- a single Ti adatom on Cu(100) under 3% of biaxial tension: transition-state theory on r2SCAN+rVV10 (remark: not checked against measurements; the prefactor is assumed, and may be tenfold off) adatom-surface atom exchange rate per path at 25 °C 5300 s⁻¹, adatom-surface atom exchange rate per path at 100 °C 310000 s⁻¹, adatom-surface atom exchange rate per path at 250 °C 3.3e+07 s⁻¹, adatom-surface atom exchange rate per path at 400 °C 4.3e+08 s⁻¹